Formula; Symmetry; Case; Functional; Result
Pt2RhTi; P4/mmm; -; r²SCAN; theoretical band gap in the presence of spin-orbit coupling 0.00 eV
SrW0.5Mo0.5O4; I4_1/a; random-alloy phase; HSE; "theoretical band gap in the presence of spin-orbit coupling 5.37 eV; theoretical band gap bowing parameter 1.06 eV"